compound, symmetry, case, functional, result
Ge4S2SeTe, "Pm, No. 6", -, LDA, hole eff. mass (directional harmonic avg.) 0.752 m_e
Al4PN3, "P-43m, No. 215", -, optB86b-vdW, mean atomic volume 12.7 Å³/atom
ordered GeS0.5Te0.5, "Cm, No. 8", -, WC, computed smallest direct gap 0.600 eV
Ga2AlAs3, P3m1, -1.6% biaxial strain in the (10-10) plane, PBE, cell parameter along the c axis 9.808 Å; ρ 4.643 g/cm³; nearest-neighbor distance averaged over all atoms 2.465 Å; shortest Ga–neighbor distance in the first coordination shell 2.466 Å; longest Ga bond length in the first coordination shell 2.492 Å; lattice strain Δd/d0 of the (10-10) planes 0.989 %